Computed values

## a-InGaZnO4 model prepared by cooling at 270 K/ps, Ga atom (with a share of the trapped electrons; neighbours O at 1.92, 1.93, 1.93 and 1.98 Å; nearest metal Ga at 2.78 Å; 1.87 Å from the defect) at an O vacancy (charge 0; the missing O was bonded to 1 In, 1 Ga and 2 Zn; nearest metals Zn at 1.8 Å, Ga at 1.9 Å, In at 2.0 Å, Zn at 2.5 Å and Zn at 3.7 Å)
DFT-r2SCAN results
remark: a learned potential made the glass
gain of s electrons in the atom's sphere (relative to the same atom without the defect): 0.05